First-principles data

trigonal Sn5Pb4Si3 in No. 156 / r2SCAN+rVV10 (remark: doubtful: it includes the strain energy of another functional's geometry) / ΔHf 0.27 eV atom⁻¹
monoclinic Na2MgTiTe4 in No. 10 / SCAN+rVV10 (remark: doubtful: it includes the strain energy of another functional's geometry) / ΔHf -0.90 eV atom⁻¹
rhombohedral Pb3Sn2SeTe4 in No. 160 / DFT (LDA) (remark: doubtful: it includes the strain energy of another functional's geometry) / ΔHf -0.36 eV atom⁻¹
tetragonal K2TeBr4 in No. 139 / RPA@r2SCAN / ΔHf -1.35 eV atom⁻¹
hexagonal MgSrCu2 in No. 194 / DFT-r2SCAN / ΔHf -0.05 eV atom⁻¹
cubic TiPdNiGa in No. 216 / OFR2 / ΔHf -0.57 eV atom⁻¹
cubic CdZrCu4 in No. 216 / PET-OMat-S (machine-learned potential) / ΔHf -0.14 eV atom⁻¹
rhombohedral Li2ReBr6 in No. 148 / rVV10 (remark: not the ground state) / ΔHf -1.13 eV atom⁻¹